Relaxed structures from a DFT study of the ligand transfer F* + Si(CH3)3(NMe2) → NMe2* + SiF(CH3)3, which hands NMe2 to a top Si atom (originally bonded to 3 N and 1 F) on β-Si3N4(0001) with 6.0 F and 6.0 NH per nm²

They can include metastable forms and reference structures, such as a clean host or a free molecule. Learned potentials proposed many of the starting structures, and made any amorphous part.

A slab (C5F9H42N61Si46), relaxed in r2SCAN+rVV10 with the first 60 atoms held:
163
Lattice="13.1581 0 0 -6.5791 11.3953 0 0 0 27.5" pbc="T T F"
H 10.907 0.976 6
H 6.859 1.361 6
H 1.971 1.461 6
H 4.328 4.775 6
H 0.28 5.159 6
H 8.55 5.26 6
H -2.251 8.573 6
H 6.859 8.958 6
H 1.971 9.058 6
H 4.546 1.866 6.36
H -0.657 2.727 6.36
H 9.269 3.005 6.359
H -2.033 5.664 6.36
H 5.922 6.525 6.36
H 2.689 6.803 6.359
H 4.546 9.463 6.36
H -0.657 10.323 6.36
H -3.89 10.602 6.359
N 8.772 0 7.197
Si 10.487 0.212 7.197
Si 7.731 1.379 7.197
Si 1.52 2.207 7.197
N -0.203 2.392 7.197
N 4.609 2.426 7.197
N 8.752 2.779 7.197
N 2.193 3.798 7.197
Si 3.908 4.011 7.197
Si 1.152 5.177 7.197
Si 8.099 6.006 7.197
N -1.97 6.225 7.197
N 6.376 6.191 7.197
N 2.173 6.577 7.197
N -4.386 7.597 7.197
Si -2.672 7.809 7.197
Si 7.731 8.975 7.197
Si 1.52 9.804 7.197
N -0.203 9.989 7.197
N 4.609 10.023 7.197
N -4.406 10.375 7.197
N 4.386 0 8.649
N 10.985 1.02 8.649
N 1.97 1.372 8.649
N 6.783 1.406 8.649
Si 5.059 1.591 8.649
Si -1.152 2.42 8.649
Si 9.251 3.586 8.649
N -2.193 3.799 8.649
N 4.406 4.818 8.649
N 0.203 5.205 8.649
N 8.549 5.171 8.649
Si -1.52 5.389 8.649
Si 5.427 6.218 8.649
Si 2.672 7.384 8.649
N 4.386 7.597 8.649
N -2.173 8.617 8.649
N 1.97 8.969 8.649
N 6.782 9.003 8.649
Si 5.059 9.188 8.649
Si -1.152 10.017 8.649
Si -3.908 11.183 8.649
N 8.771 0 10.104
Si 10.487 0.202 10.091
Si 7.738 1.386 10.092
Si 1.511 2.21 10.091
N -0.217 2.387 10.102
N 4.622 2.415 10.105
N 8.756 2.794 10.102
N 2.193 3.798 10.104
Si 3.91 4 10.092
Si 1.161 5.184 10.092
Si 8.089 6.011 10.091
N -1.958 6.216 10.102
N 6.36 6.184 10.104
N 2.177 6.593 10.104
N -4.385 7.598 10.102
Si -2.669 7.8 10.093
Si 7.74 8.983 10.09
Si 1.508 9.808 10.093
N -0.22 9.985 10.106
N 4.618 10.012 10.103
N -4.4 10.391 10.109
N 10.952 1.027 11.535
N 1.995 1.399 11.534
N 6.794 1.376 11.537
N 4.369 4.826 11.537
N 0.215 5.172 11.536
N 8.575 5.197 11.533
N -2.21 8.625 11.539
N 1.992 8.996 11.538
N 6.79 8.963 11.528
Si 5.076 1.589 11.573
Si -1.162 2.406 11.567
Si 9.249 3.605 11.564
Si -1.501 5.387 11.566
Si 5.416 6.204 11.57
Si 2.663 7.402 11.571
Si 5.076 9.184 11.568
Si -1.163 10.004 11.575
Si -3.917 11.196 11.584
N 4.384 0 11.679
N -2.19 3.799 11.664
N 4.385 7.596 11.674
N -0.143 2.356 12.942
N 4.611 2.501 12.948
N 8.703 2.747 12.938
N 6.438 6.144 12.944
N -1.972 6.292 12.94
N 2.106 6.545 12.947
N 4.609 10.096 12.942
Si 10.465 0.23 12.98
Si 7.736 1.36 12.977
Si 1.544 2.222 12.972
Si 3.885 4.029 12.982
Si 1.147 5.151 12.981
Si 8.125 6.014 12.979
Si -2.696 7.822 12.981
Si 7.722 8.945 12.974
Si 1.543 9.819 12.982
N -0.143 9.956 12.95
N -4.485 10.343 12.959
N 8.773 0.003 13.134
N 2.192 3.8 13.135
N 8.769 7.596 13.132
H 4.638 1.978 13.816
H -0.608 2.597 13.808
H 9.137 3.034 13.806
H -1.945 5.765 13.804
H 5.973 6.392 13.809
H 2.55 6.827 13.812
H 4.615 9.564 13.803
H -0.604 10.223 13.814
H -4.117 10.646 13.859
F 2.042 1.396 14.24
F 6.732 8.893 14.225
F 10.93 1.067 14.257
F 6.793 1.373 14.258
F 4.342 4.87 14.258
F 0.188 5.126 14.256
F 8.625 5.199 14.255
F -2.226 8.638 14.264
F 2.049 9.001 14.255
H 4.637 0.044 15.067
H 6.657 10.626 16.006
H -1.396 10.132 16.119
C -1.679 11.186 16.099
H 8.086 8.633 16.151
H 2.736 2.338 16.283
H 5.774 0.381 16.379
H 0.712 0.794 16.518
N -4.489 10.608 16.603
H -3.411 8.805 16.716
C -5.844 11.121 16.728
C -4.43 9.173 16.852
Si 3.442 0.126 17.22
C 3.045 1.95 17.253
H 3.936 2.501 17.567
H -6.271 10.956 17.731
H -4.755 8.907 17.871
H 2.256 2.175 17.974
H -2.396 9.933 19
C -2.68 10.986 18.958
H 4.745 0.173 19.332
H -3.512 11.133 19.652

A slab (C5F9H42N61Si46), relaxed in r2SCAN+rVV10 with the first 60 atoms held:
163
Lattice="13.1581 0 0 -6.5791 11.3953 0 0 0 27.5" pbc="T T F"
H 10.907 0.976 6
H 6.859 1.361 6
H 1.971 1.461 6
H 4.328 4.775 6
H 0.28 5.159 6
H 8.55 5.26 6
H -2.251 8.573 6
H 6.859 8.958 6
H 1.971 9.058 6
H 4.546 1.866 6.36
H -0.657 2.727 6.36
H 9.269 3.005 6.359
H -2.033 5.664 6.36
H 5.922 6.525 6.36
H 2.689 6.803 6.359
H 4.546 9.463 6.36
H -0.657 10.323 6.36
H -3.89 10.602 6.359
N 8.772 0 7.197
Si 10.487 0.212 7.197
Si 7.731 1.379 7.197
Si 1.52 2.207 7.197
N -0.203 2.392 7.197
N 4.609 2.426 7.197
N 8.752 2.779 7.197
N 2.193 3.798 7.197
Si 3.908 4.011 7.197
Si 1.152 5.177 7.197
Si 8.099 6.006 7.197
N -1.97 6.225 7.197
N 6.376 6.191 7.197
N 2.173 6.577 7.197
N -4.386 7.597 7.197
Si -2.672 7.809 7.197
Si 7.731 8.975 7.197
Si 1.52 9.804 7.197
N -0.203 9.989 7.197
N 4.609 10.023 7.197
N -4.406 10.375 7.197
N 4.386 0 8.649
N 10.985 1.02 8.649
N 1.97 1.372 8.649
N 6.783 1.406 8.649
Si 5.059 1.591 8.649
Si -1.152 2.42 8.649
Si 9.251 3.586 8.649
N -2.193 3.799 8.649
N 4.406 4.818 8.649
N 0.203 5.205 8.649
N 8.549 5.171 8.649
Si -1.52 5.389 8.649
Si 5.427 6.218 8.649
Si 2.672 7.384 8.649
N 4.386 7.597 8.649
N -2.173 8.617 8.649
N 1.97 8.969 8.649
N 6.782 9.003 8.649
Si 5.059 9.188 8.649
Si -1.152 10.017 8.649
Si -3.908 11.183 8.649
N 8.772 0 10.105
Si 10.488 0.202 10.092
Si 7.738 1.385 10.092
Si 1.51 2.211 10.089
N -0.218 2.388 10.103
N 4.623 2.416 10.105
N 8.755 2.793 10.103
N 2.194 3.798 10.103
Si 3.91 4 10.092
Si 1.161 5.184 10.091
Si 8.089 6.009 10.092
N -1.958 6.214 10.104
N 6.361 6.185 10.104
N 2.177 6.593 10.105
N -4.386 7.597 10.103
Si -2.669 7.799 10.092
Si 7.74 8.982 10.091
Si 1.509 9.808 10.093
N -0.22 9.986 10.105
N 4.619 10.012 10.104
N -4.401 10.39 10.104
N 10.951 1.028 11.536
N 1.994 1.397 11.53
N 6.794 1.373 11.538
N 4.37 4.827 11.536
N 0.215 5.17 11.535
N 8.574 5.196 11.535
N -2.206 8.624 11.538
N 1.99 8.996 11.539
N 6.793 8.968 11.534
Si 5.077 1.589 11.574
Si -1.162 2.405 11.569
Si 9.247 3.602 11.567
Si -1.501 5.385 11.568
Si 5.416 6.205 11.57
Si 2.664 7.402 11.572
Si 5.077 9.186 11.57
Si -1.162 10.004 11.575
Si -3.915 11.197 11.572
N 4.385 0.001 11.677
N -2.191 3.797 11.668
N 4.385 7.597 11.674
N -0.139 2.354 12.943
N 4.615 2.502 12.949
N 8.696 2.745 12.941
N 6.438 6.149 12.944
N -1.967 6.292 12.942
N 2.107 6.544 12.946
N 4.614 10.098 12.945
N -4.471 10.336 12.946
Si 10.466 0.23 12.982
Si 7.733 1.355 12.98
Si 1.547 2.219 12.972
Si 3.887 4.029 12.981
Si 1.148 5.15 12.98
Si 8.125 6.013 12.98
Si -2.693 7.82 12.979
Si 7.726 8.942 12.979
Si 1.543 9.817 12.984
N -0.144 9.958 12.952
N 8.774 0.001 13.135
N 2.194 3.799 13.132
N 8.772 7.593 13.133
H 4.648 1.982 13.818
H -0.601 2.601 13.81
H 9.127 3.036 13.81
H -1.934 5.772 13.81
H 5.974 6.399 13.809
H 2.54 6.834 13.814
H 4.645 9.575 13.812
H -0.607 10.235 13.812
H -4.005 10.594 13.808
F 2.053 1.388 14.231
F 6.758 8.907 14.246
F 10.93 1.069 14.257
F 6.784 1.351 14.259
F 4.343 4.874 14.255
F 0.19 5.125 14.255
F 8.622 5.194 14.255
F -2.232 8.648 14.26
F 2.046 8.997 14.256
H 4.151 0.178 14.995
H -5.485 11.07 15.817
C -2.135 11.374 16.03
H 1.455 3.269 16.051
H -1.829 10.327 16.098
H 5.322 0.593 16.244
H 3.888 3.621 16.595
H 0.638 1.856 16.739
H -4.791 9.696 16.676
C -5.053 10.754 16.768
C 1.39 2.62 16.938
Si 3.045 0.339 17.236
N 2.664 2.02 17.252
C 3.7 3.003 17.486
H -5.833 10.827 17.53
H 4.641 2.521 17.76
H 1.027 3.244 17.767
H 3.43 3.684 18.305
H -2.621 10.13 18.903
C -2.928 11.18 18.918
H 4.513 0.37 19.249
H -3.71 11.292 19.672

A slab (C5F9H42N61Si46), relaxed in r2SCAN+rVV10 with the first 60 atoms held:
163
Lattice="13.1581 0 0 -6.5791 11.3953 0 0 0 27.5" pbc="T T F"
H 10.907 0.976 6
H 6.859 1.361 6
H 1.971 1.461 6
H 4.328 4.775 6
H 0.28 5.159 6
H 8.55 5.26 6
H -2.251 8.573 6
H 6.859 8.958 6
H 1.971 9.058 6
H 4.546 1.866 6.36
H -0.657 2.727 6.36
H 9.269 3.005 6.359
H -2.033 5.664 6.36
H 5.922 6.525 6.36
H 2.689 6.803 6.359
H 4.546 9.463 6.36
H -0.657 10.323 6.36
H -3.89 10.602 6.359
N 8.772 0 7.197
Si 10.487 0.212 7.197
Si 7.731 1.379 7.197
Si 1.52 2.207 7.197
N -0.203 2.392 7.197
N 4.609 2.426 7.197
N 8.752 2.779 7.197
N 2.193 3.798 7.197
Si 3.908 4.011 7.197
Si 1.152 5.177 7.197
Si 8.099 6.006 7.197
N -1.97 6.225 7.197
N 6.376 6.191 7.197
N 2.173 6.577 7.197
N -4.386 7.597 7.197
Si -2.672 7.809 7.197
Si 7.731 8.975 7.197
Si 1.52 9.804 7.197
N -0.203 9.989 7.197
N 4.609 10.023 7.197
N -4.406 10.375 7.197
N 4.386 0 8.649
N 10.985 1.02 8.649
N 1.97 1.372 8.649
N 6.783 1.406 8.649
Si 5.059 1.591 8.649
Si -1.152 2.42 8.649
Si 9.251 3.586 8.649
N -2.193 3.799 8.649
N 4.406 4.818 8.649
N 0.203 5.205 8.649
N 8.549 5.171 8.649
Si -1.52 5.389 8.649
Si 5.427 6.218 8.649
Si 2.672 7.384 8.649
N 4.386 7.597 8.649
N -2.173 8.617 8.649
N 1.97 8.969 8.649
N 6.782 9.003 8.649
Si 5.059 9.188 8.649
Si -1.152 10.017 8.649
Si -3.908 11.183 8.649
N 8.773 0 10.104
Si 10.489 0.203 10.092
Si 7.739 1.385 10.092
Si 1.509 2.211 10.092
N -0.219 2.387 10.106
N 4.622 2.417 10.104
N 8.756 2.794 10.104
N 2.194 3.798 10.103
Si 3.909 4.001 10.092
Si 1.161 5.183 10.09
Si 8.089 6.008 10.092
N -1.96 6.213 10.104
N 6.361 6.184 10.104
N 2.178 6.591 10.104
N 8.771 7.596 10.104
Si -2.671 7.798 10.092
Si 7.739 8.982 10.092
Si 1.51 9.808 10.092
N -0.218 9.985 10.104
N 4.62 10.012 10.104
N -4.403 10.39 10.104
N 10.952 1.028 11.536
N 1.993 1.4 11.534
N 6.792 1.37 11.535
N 4.369 4.828 11.536
N 0.214 5.169 11.531
N 8.575 5.195 11.536
N -2.209 8.625 11.535
N 1.994 8.994 11.536
N 6.792 8.967 11.535
Si 5.076 1.589 11.569
Si -1.157 2.405 11.578
Si 9.246 3.6 11.571
Si -1.502 5.386 11.57
Si 5.417 6.205 11.57
Si 2.665 7.399 11.571
Si 5.076 9.186 11.57
Si -1.164 10.003 11.57
Si -3.916 11.2 11.57
N 4.385 0.001 11.673
N -2.191 3.796 11.679
N 4.386 7.597 11.674
N 4.617 2.502 12.943
N 8.686 2.742 12.945
N 6.439 6.151 12.945
N -1.972 6.298 12.942
N 2.106 6.542 12.944
N -0.144 9.946 12.945
N 4.612 10.098 12.946
N -4.471 10.337 12.942
Si 10.459 0.229 12.977
Si 7.724 1.349 12.98
Si 1.553 2.217 12.985
N -0.135 2.349 12.955
Si 3.888 4.029 12.981
Si 1.146 5.148 12.976
Si 8.126 6.014 12.981
Si -2.696 7.827 12.979
Si 7.725 8.946 12.98
Si 1.543 9.812 12.98
N 2.195 3.8 13.139
N 8.77 7.595 13.134
N 2.189 11.392 13.13
H 4.648 1.98 13.81
H -0.567 2.655 13.82
H 9.127 3.026 13.811
H -1.948 5.772 13.806
H 5.973 6.392 13.811
H 2.526 6.84 13.817
H 4.631 9.572 13.81
H -0.61 10.184 13.812
H -4.034 10.625 13.808
F 2.1 1.371 14.22
F 0.162 5.134 14.227
F 10.906 1.074 14.253
F 6.767 1.326 14.255
F 4.356 4.865 14.256
F 8.625 5.195 14.255
F -2.235 8.666 14.255
F 6.768 8.928 14.256
F 2.043 8.994 14.255
H -1.596 3.118 15.722
H -0.38 0.943 15.784
H 2.389 5.241 15.792
H 3.346 2.294 16.127
N 0.336 2.79 16.505
H -0.851 4.526 16.487
H 1.168 0.861 16.621
C 0.191 1.344 16.627
C -0.962 3.444 16.557
H 1.043 5.891 16.739
C 1.941 5.273 16.786
C 3.188 2.53 17.181
Si 1.631 3.539 17.41
H -0.336 1.051 17.55
H 4.05 3.104 17.529
H -1.517 3.211 17.48
H 2.652 5.77 17.452
H 3.172 1.592 17.739
C 1.206 3.623 19.235
H 0.346 4.273 19.414
H 0.962 2.635 19.633
H 2.041 4.016 19.821

A slab (C2F8H33N61Si45), relaxed in r2SCAN+rVV10 with the first 60 atoms held:
149
Lattice="13.1581 0 0 -6.5791 11.3953 0 0 0 27.5" pbc="T T F"
H 10.907 0.976 6
H 6.859 1.361 6
H 1.971 1.461 6
H 4.328 4.775 6
H 0.28 5.159 6
H 8.55 5.26 6
H -2.251 8.573 6
H 6.859 8.958 6
H 1.971 9.058 6
H 4.546 1.866 6.36
H -0.657 2.727 6.36
H 9.269 3.005 6.359
H -2.033 5.664 6.36
H 5.922 6.525 6.36
H 2.689 6.803 6.359
H 4.546 9.463 6.36
H -0.657 10.323 6.36
H -3.89 10.602 6.359
N 8.772 0 7.197
Si 10.487 0.212 7.197
Si 7.731 1.379 7.197
Si 1.52 2.207 7.197
N -0.203 2.392 7.197
N 4.609 2.426 7.197
N 8.752 2.779 7.197
N 2.193 3.798 7.197
Si 3.908 4.011 7.197
Si 1.152 5.177 7.197
Si 8.099 6.006 7.197
N -1.97 6.225 7.197
N 6.376 6.191 7.197
N 2.173 6.577 7.197
N -4.386 7.597 7.197
Si -2.672 7.809 7.197
Si 7.731 8.975 7.197
Si 1.52 9.804 7.197
N -0.203 9.989 7.197
N 4.609 10.023 7.197
N -4.406 10.375 7.197
N 4.386 0 8.649
N 10.985 1.02 8.649
N 1.97 1.372 8.649
N 6.783 1.406 8.649
Si 5.059 1.591 8.649
Si -1.152 2.42 8.649
Si 9.251 3.586 8.649
N -2.193 3.799 8.649
N 4.406 4.818 8.649
N 0.203 5.205 8.649
N 8.549 5.171 8.649
Si -1.52 5.389 8.649
Si 5.427 6.218 8.649
Si 2.672 7.384 8.649
N 4.386 7.597 8.649
N -2.173 8.617 8.649
N 1.97 8.969 8.649
N 6.782 9.003 8.649
Si 5.059 9.188 8.649
Si -1.152 10.017 8.649
Si -3.908 11.183 8.649
Si 10.488 0.201 10.09
Si 7.739 1.381 10.089
Si 1.51 2.201 10.116
N -0.219 2.384 10.101
N 4.62 2.415 10.103
N 8.752 2.792 10.101
N 2.193 3.792 10.105
Si 3.906 4 10.088
Si 1.161 5.178 10.091
Si 8.089 6.011 10.091
N -1.959 6.214 10.103
N 6.362 6.19 10.102
N 2.177 6.589 10.102
N -4.385 7.599 10.106
Si -2.668 7.798 10.091
Si 7.742 8.987 10.09
Si 1.509 9.805 10.092
N -0.219 9.982 10.104
N 4.623 10.013 10.105
N -4.403 10.396 10.105
N 2.193 11.392 10.102
N 10.945 1.029 11.533
N 6.793 1.362 11.532
N 4.371 4.834 11.525
N 0.215 5.166 11.533
N 8.568 5.193 11.534
N -2.203 8.618 11.537
N 1.994 8.991 11.536
N 6.796 8.972 11.536
N 1.975 1.395 11.579
Si 5.077 1.585 11.564
Si -1.167 2.411 11.561
Si 9.24 3.6 11.565
Si -1.5 5.384 11.568
Si 5.418 6.207 11.567
Si 2.665 7.395 11.57
Si 5.079 9.188 11.571
Si -1.164 10.001 11.569
Si -3.919 11.208 11.575
N 10.957 3.801 11.662
N 4.386 7.6 11.677
N -2.194 11.394 11.673
N -0.164 2.377 12.934
N 4.637 2.509 12.934
N 8.684 2.739 12.941
N 6.438 6.152 12.943
N -1.959 6.292 12.947
N 2.108 6.533 12.941
N -0.143 9.945 12.946
N 4.62 10.104 12.947
N -4.442 10.309 12.937
Si 10.458 0.233 12.975
Si 7.726 1.345 12.975
Si 3.888 4.027 12.963
Si 1.155 5.13 12.975
Si 8.123 6.005 12.981
Si -2.689 7.818 12.979
Si 7.736 8.93 12.974
Si 1.543 9.809 12.979
Si 1.525 2.195 13.082
N 2.206 3.789 13.124
N 8.778 7.581 13.137
N 2.19 11.389 13.133
H 4.765 2.024 13.811
H -0.646 2.618 13.791
H 9.129 3.021 13.806
H -1.93 5.767 13.812
H 5.971 6.399 13.807
H 2.554 6.81 13.807
H 4.602 9.564 13.804
H -0.608 10.189 13.811
H -3.927 10.542 13.776
F 4.357 4.863 14.244
F 6.77 8.903 14.246
F 10.908 1.073 14.256
F 6.768 1.322 14.254
F 0.199 5.113 14.254
F 8.616 5.183 14.256
F -2.237 8.664 14.256
F 2.047 8.992 14.253
H 0.179 0.156 14.435
N 1.838 1.448 14.588
C 0.902 0.497 15.171
H 3.278 2.827 15.293
C 2.836 1.868 15.555
H -5.159 11.009 15.566
H 3.641 1.127 15.674
H 0.357 0.957 16.005
H 2.369 1.997 16.537
